Computed values

compound	space group	case	method	remark	result
Al3In2PAs4	Cm, No. 8	-	DFT-PBE	-	hole eff. mass (directional harmonic avg.) 0.405 mₑ
AlGaN2	P4/mmm	-0.5% uniaxial strain along [110]	PET-OMat-S+D3(BJ) (machine-learned potential)	-	E_strain 0.200 meV per atom; uniaxial normal stress (compression negative) -1.467 GPa
Li-Au-Cu-Cd compound Li2AuCuCd4	R3m, No. 160	-	PET-OMAD-S (machine-learned potential)	without LO-TO splitting	highest-frequency Γ mode without LO–TO splitting 358 1/cm
In4As3P	P-43m, No. 215	-	DFT-PBE	-	volume per atom 28.8 Å3/atom
sodium lithium tantalum oxide NaLiTa2O6	R3, No. 146	-	DFT-PBEsol	-	theoretical minimum direct energy gap 3.326 eV
copper aluminum gallium oxide Cu2AlGaO4	P-3m1, No. 164	-	DFT-PBE	without LO-TO splitting	highest-frequency Γ mode without LO–TO splitting 747 1/cm
Bi3Te2Se	P3m1, No. 156	-2.4% biaxial strain in the (0001) plane, other dimensions held	PET-MAD-S 1.6+D3(BJ) (machine-learned potential)	-	E_strain 10.69 meV per atom; average in-plane normal stress (+ tensile, − compressive) -2.265 GPa
yttrium monochloride	R-3m, No. 166	-	MACE-MPA-0 (machine-learned potential)	doubtful: it includes the strain energy of another functional's geometry	E_form -1.60 eV atom⁻¹